DFT (r2SCAN) predicts that Ba2RhAuZn6 (Fm-3m) has an enthalpy of formation of -0.34 eV/atom.
DFT (r2SCAN) gives CaNb2Ru3 (P4/mmm, tetragonal) an enthalpy of formation of -0.24 eV/atom.
DFT (r2SCAN) gives La2Rh3ZnGa4 (P-4m2, tetragonal) an enthalpy of formation of -0.76 eV/atom.
DFT (r2SCAN) gives Ca2Pd2P (Immm, orthorhombic) an enthalpy of formation of -0.89 eV/atom.
r²SCAN+U gives MnB2S4O16 (P2_1/c, monoclinic) an enthalpy of formation of -1.76 eV/atom.
DFT (r2SCAN) predicts that Ba2AuIn (P2_1/m, monoclinic) has an enthalpy of formation of -0.62 eV/atom.
DFT (r2SCAN) predicts that LaTh3N4 (Cmmm, orthorhombic) has an enthalpy of formation of -1.71 eV/atom.
DFT (r2SCAN) gives Nd2MoN4 (Fddd, orthorhombic) an enthalpy of formation of -1.28 eV/atom.
r²SCAN+rVV10 predicts that RbNaAg2Br4 (I222, orthorhombic) has an enthalpy of formation of -1.11 eV/atom.
r²SCAN+U gives Ba10MnRu4O20 (I4/mmm) an enthalpy of formation of -2.44 eV/atom.
r²SCAN+rVV10 predicts that KNaGa2I4 (P2/m) has an enthalpy of formation of -0.90 eV/atom.
DFT (r2SCAN) predicts that LaIr2Ge (I41/amd) has an enthalpy of formation of -0.87 eV/atom.
DFT (r2SCAN) gives ZrTaC (Pmmn, orthorhombic) an enthalpy of formation of -0.61 eV/atom.
DFT (r2SCAN) predicts that HfTi2TaN4 (P2/m, monoclinic) has an enthalpy of formation of -1.69 eV/atom.
DFT (r2SCAN) predicts that Ag6CuSe4 (I-42m) has an enthalpy of formation of -0.09 eV/atom.
DFT (r2SCAN) predicts that La2NpS5 (Pnma) has an enthalpy of formation of -2.34 eV/atom.
DFT (r2SCAN) predicts that PdAu6Sn (P-6m2, hexagonal) has an enthalpy of formation of -0.05 eV/atom.
DFT (r2SCAN) predicts that SrYNi2P2 (P-3m1, trigonal) has an enthalpy of formation of -1.16 eV/atom.
DFT (r2SCAN) predicts that Sr2Cu3Ga (Fmmm, orthorhombic) has an enthalpy of formation of -0.14 eV/atom.
r²SCAN+rVV10 gives Li2SrCdCl6 (C2/c) an enthalpy of formation of -2.10 eV/atom.
DFT (r2SCAN) predicts that Tl2GeF4 (Fmm2, orthorhombic) has an enthalpy of formation of -2.02 eV/atom.
DFT (r2SCAN) gives Ca3Ni7Pd2 (R-3m, rhombohedral) an enthalpy of formation of -0.20 eV/atom.
r²SCAN+rVV10 predicts that C3H5N3O8 (Cmc21) has an enthalpy of formation of -0.29 eV/atom.
r²SCAN+rVV10 predicts that CsPd2Cl8 (P2/m, monoclinic) has an enthalpy of formation of -0.92 eV/atom.
r²SCAN+rVV10 gives NH4H2PO3 (P2_1/c, monoclinic) an enthalpy of formation of -1.10 eV/atom.
DFT (r2SCAN) gives La3Ni2Ga4 (C2/m, monoclinic) an enthalpy of formation of -0.62 eV/atom.
r²SCAN+rVV10 predicts that Ba3CuPaS6 (Cc, monoclinic) has an enthalpy of formation of -2.00 eV/atom.
DFT (r2SCAN) gives Na4InNp3N8 (C2/m) an enthalpy of formation of -0.86 eV/atom.
DFT (r2SCAN) predicts that Hf2Rh3Al9 (C2/c, monoclinic) has an enthalpy of formation of -0.80 eV/atom.
DFT (r2SCAN) predicts that WCo2Ni6 (C2/m, monoclinic) has an enthalpy of formation of 0.05 eV/atom.
r²SCAN+rVV10 predicts that Bi4Te2O9Br2 (P4mm, tetragonal) has an enthalpy of formation of -1.26 eV/atom.
r²SCAN+rVV10 predicts that C8H16N2O4 (P21/c) has an enthalpy of formation of -0.27 eV/atom.